Calculated properties

- PtHfS4 [C2/m], ultrathin sheet, 1L nanosheet: PET-MAD-S 1.6+D3(BJ) (machine-learned potential) formation energy from the elements -1.10 eV atom⁻¹
- Al4GaInSbAs5 [Cm]: HSE06 formation energy from the elements -0.48 eV atom⁻¹
- MoNbW6Ta2 [Amm2]: HSE06 formation energy from the elements -0.07 eV atom⁻¹
- NbZrN [P4/nmm]: optB86b-vdW (remark: doubtful: it includes the strain energy of another functional's geometry) formation energy from the elements -1.27 eV atom⁻¹
- Cd3Mg2STe4 [R3m]: HSE06 formation energy from the elements -0.81 eV atom⁻¹
- WTiGe4 [F222]: MACE-MPA-0 (machine-learned potential) formation energy from the elements -0.19 eV atom⁻¹
- In2B2PAs3 [Cm]: HSE06 (remark: doubtful: it includes the strain energy of another functional's geometry) formation energy from the elements 0.11 eV atom⁻¹
- PdNiSr4Ra2O10 [C2/m]: N12 (remark: doubtful: it includes the strain energy of another functional's geometry) formation energy from the elements -1.93 eV atom⁻¹
- Ca4ZnO5 [I4]: LDA (remark: doubtful: it includes the strain energy of another functional's geometry) formation energy from the elements -2.99 eV atom⁻¹
- Sn2SrAs2 [R-3m]: r2SCAN formation energy from the elements -0.64 eV atom⁻¹
- AgCu3Si2S2Se4 [P1]: MS0 (remark: doubtful: it includes the strain energy of another functional's geometry) formation energy from the elements -0.27 eV atom⁻¹
- Rh6Ir2Ca3Sr [R3m]: PET-OMAD-S (machine-learned potential) formation energy from the elements -0.34 eV atom⁻¹
- Hg3BeTe2S2 [Cmm2]: SevenNet-0 (machine-learned potential) formation energy from the elements -0.24 eV atom⁻¹
- Sb4STe5 [Cm]: r²SCAN+D4 formation energy from the elements -0.14 eV atom⁻¹
- Ga3In2Sb5 [I-4m2]: r²SCAN+rVV10 (remark: doubtful: it includes the strain energy of another functional's geometry) formation energy from the elements -0.18 eV atom⁻¹
- Al3Ag8 [C2/m]: MS1 formation energy from the elements -0.15 eV atom⁻¹
- ZnAg4 [C2/m]: AM05 formation energy from the elements -0.03 eV atom⁻¹
- Rb8SiGeO8 [P1]: LDA (remark: doubtful: it includes the strain energy of another functional's geometry) formation energy from the elements -2.06 eV atom⁻¹
- K2MgSnS4 [I-42m]: PBEsol formation energy from the elements -1.06 eV atom⁻¹
- CoTeI [C2/m]: r²SCAN+rVV10 formation energy from the elements -0.29 eV atom⁻¹
- AlIrTcTa [F-43m]: LDA (remark: doubtful: it includes the strain energy of another functional's geometry) formation energy from the elements -0.68 eV atom⁻¹
- Pt7Mg3 [C2/m]: HSE06 (remark: doubtful: it includes the strain energy of another functional's geometry) formation energy from the elements -0.73 eV atom⁻¹
- PbSn3Ca2Sr2Te8 [C2/m]: PBEsol formation energy from the elements -0.95 eV atom⁻¹
- ZrNi2Si2 [P4/nmm]: PET-OMat-S (machine-learned potential) formation energy from the elements -0.81 eV atom⁻¹
- PdMoHf2 [Fm-3m]: PET-MAD-S 1.6 (machine-learned potential) formation energy from the elements -0.44 eV atom⁻¹
- Ni4SrP2 [Cmmm]: HSE06 (remark: doubtful: it includes the strain energy of another functional's geometry) formation energy from the elements -0.59 eV atom⁻¹
- AlHgCdCuSe4 [I-4]: MACE-MPA-0 (machine-learned potential) formation energy from the elements -0.53 eV atom⁻¹
- LiMgInO3 [Imm2]: PBEsol formation energy from the elements -2.14 eV atom⁻¹
- ZnV2O6 [Amm2]: r2SCAN formation energy from the elements -2.25 eV atom⁻¹
- Sn2Pb3HgSe6 [C2/m]: r2SCAN formation energy from the elements -0.48 eV atom⁻¹
- Al4Mo2Sc [I4/mmm]: SCAN (remark: doubtful: it includes the strain energy of another functional's geometry) formation energy from the elements -0.41 eV atom⁻¹
- Ca8As4BrClI2 [P2/m]: r2SCAN formation energy from the elements -1.79 eV atom⁻¹